Simulation summary

At the DFT-r2SCAN level, rhombohedral Ag$_8$SF$_6$ (space group R$\bar{3}$) shows a static dielectric constant of 12.1.
According to DFT-r2SCAN, tetragonal inverse spinel Zn$_2$GeO$_4$ has a Zn RMS displacement per axis at 0 K of 0.040 Å, a Ge RMS displacement per axis at 0 K of 0.033 Å and an O RMS displacement per axis at 0 K of 0.051 Å.
According to r2SCAN+rVV10, orthorhombic CsYHgSe$_3$ (space group Cmcm) has a maximum phonon wavenumber of 216 cm^-1, a highest LO phonon frequency at Γ of 216 cm^-1, a phonon band centre of 108 cm^-1, an equivalent Debye temperature for the first phonon frequency moment of 208 K, a width of the largest phonon bandgap of 0 cm^-1 and a ZPE of 20.1 meV atom⁻¹.
According to r2SCAN with spin–orbit coupling, Cd4BeTe5 (space group I-4) has an intrinsic Seebeck coefficient at 900 K with DOS scattering of -761 μV/K.